Calculated properties

crystal & symmetry & system & method & remark & result \\
\hline
BiSbSTe$_2$ & - & $\mathrm{Pb_{Bi}}$ in a sheet, 1 in 4 & PBE & doubtful: the moment doesn't fit the electron count, so bands are partly filled on this k-mesh & net spin moment of the cell 0.727 μB; largest spin moment on one atom 0.063 μB \\
NaLiC2 & C2 & Sr substituting for Na (14-fold site), 1 in 6 & PBE & doubtful & net spin moment of the cell 0.250 μB; largest spin moment on one atom 0.013 μB \\
Na$_5$MnO$_4$ & No. 31 & $\mathrm{N_{O}}$ (site 1 of 3), 12.5% N & PW91 & - & net spin moment of the cell 7 μB; largest spin moment on one atom 3.334 μB \\
Al4N3P & Pm & Si substituting for N (site 1 of 3), under +1.5% of biaxial strain in the (001) plane (on the ordered crystal's own axes), 1 in 12 & r2SCAN+rVV10 & doubtful: the moment doesn't fit the electron count, so bands are partly filled on this k-mesh & net spin moment of the cell 0.630 μB; largest spin moment on one atom 0.104 μB \\
C & - & N substituting for C in a sheet, 5.56% N & SCC-DFTB+LJ (tight binding) & doubtful: the moment doesn't fit the electron count, so bands are partly filled on this k-mesh & net spin moment of the cell 0.555 μB; largest spin moment on one atom 0.086 μB \\
NaSnN & No. 186 & $\mathrm{Sb_{Sn}}$, 25% Sb & PBEsol & doubtful & net spin moment of the cell 0.259 μB; largest spin moment on one atom 0.079 μB \\
ordered In$_{0.5}$Ga$_{0.5}$N & No. 8 & $\mathrm{C_{N}}$ (site 6 of 6), 1 in 18 & PBE & - & net spin moment of the cell 0.996 μB; largest spin moment on one atom 0.286 μB \\
NaHF$_2$ (sodium acid fluoride) & No. 166 & $\mathrm{Pt_{Na}}$, 1 in 8 & PBE & - & net spin moment of the cell 1 μB; largest spin moment on one atom 0.805 μB \\
Cd$_6$Se$_5$Te & No. 156 & $\mathrm{Ga_{Cd}}$ (site 3 of 6), 1 in 18 & PBE & doubtful: the moment doesn't fit the electron count, so bands are partly filled on this k-mesh & net spin moment of the cell 0.556 μB; largest spin moment on one atom 0.081 μB \\
ordered W$_{0.75}$Mo$_{0.25}$SeTe & No. 156 & neutral $\mathrm{W_{Te}}$ (site 2 of 4), 36-atom cell & rev-vdW-DF2 & doubtful & net spin moment of the cell 0.012 μB \\
ZnSiO$_3$ (zinc metasilicate) & No. 44 & $\mathrm{N_{O}}$ (site 4 of 4), 1 in 18 & LDA & - & net spin moment of the cell 1 μB; largest spin moment on one atom 0.736 μB \\
ordered Hf$_{0.5}$Ti$_{0.5}$O$_2$ & No. 13 & $\mathrm{Bi_{Ti}}$, 25% Bi & PBE & - & net spin moment of the cell 1 μB; largest spin moment on one atom 0.341 μB \\
SbVC$_2$ & No. 160 & neutral vanadium-on-Sb antisite defect, 28-atom cell & LDA & doubtful: the moment doesn't fit the electron count, so bands are partly filled on this k-mesh & net spin moment of the cell 1.126 μB; largest spin moment on one atom 0.352 μB \\
diamond-cubic germanium & No. 227 & neutral $\mathrm{V_{Ge}}$, 32-atom cell & r2SCAN+rVV10 & doubtful: the moment doesn't fit the electron count, so bands are partly filled on this k-mesh & net spin moment of the cell 0.667 μB; largest spin moment on one atom 0.041 μB \\
MnCr$_2$O$_4$ (manganese(II) chromite) & No. 216 & neutral $\mathrm{V_{O}}$ (site 2 of 2), 28-atom cell & PW91+U & - & net spin moment of the cell 24 μB; largest spin moment on one atom 4.559 μB \\
LiAsF$_6$ (lithium hexafluoroarsenate(V)) & No. 148 & $\mathrm{Sn_{As}}$, 1 in 4 & r2SCAN & - & net spin moment of the cell 1 μB; largest spin moment on one atom 0.128 μB \\
ordered W$_{0.5}$Mo$_{0.5}$S$_{1.5}$Te$_{0.5}$ & No. 156 & neutral $\mathrm{Mo_{S}}$ (site 3 of 3), 24-atom cell & rev-vdW-DF2 & - & net spin moment of the cell 2 μB; largest spin moment on one atom 1.572 μB \\
VMoSTe3 & P3m1 & neutral S-on-Mo antisite, 24-atom cell & HSE06 & - & net spin moment of the cell 6.038 μB; largest spin moment on one atom 1.469 μB \\
ordered In$_{0.75}$Ga$_{0.25}$Se$_{0.75}$S$_{0.25}$ & No. 156 & $\mathrm{I_{Se}}$ (site 1 of 3), 1 in 12 & PBE+D3 & doubtful & net spin moment of the cell 0.101 μB; largest spin moment on one atom 0.017 μB \\
GaAl2PAs2 & P3m1 & neutral As vacancy (next to 3 Al and 1 Ga), 24-atom cell & PBE & doubtful: the moment doesn't fit the electron count, so bands are partly filled on this k-mesh & net spin moment of the cell 0.880 μB; largest spin moment on one atom 0.051 μB \\
NaSb$_3$F$_{10}$ & No. 173 & $\mathrm{Pb_{Sb}}$, 1 in 6 & r2SCAN & - & net spin moment of the cell 1 μB; largest spin moment on one atom 0.130 μB \\
ScIn$_2$AlO$_6$ & No. 146 & neutral $\mathrm{V_{In}}$ (site 2 of 2), 40-atom cell & revPBE & - & net spin moment of the cell 2.999 μB; largest spin moment on one atom 0.266 μB \\
ordered Ga$_{0.5}$Al$_{0.5}$N & No. 21 & neutral $\mathrm{V_{Al}}$, under -1.5% of biaxial strain in the (110) plane ({100} on the underlying cubic axes), 32-atom cell & PBE+D3 & - & net spin moment of the cell 3 μB; largest spin moment on one atom 0.690 μB \\
ordered Al$_{0.25}$Ga$_{0.75}$N & No. 156 & neutral $\mathrm{V_{Ga}}$ (site 2 of 3), 32-atom cell & r2SCAN & - & net spin moment of the cell 3 μB; largest spin moment on one atom 0.582 μB \\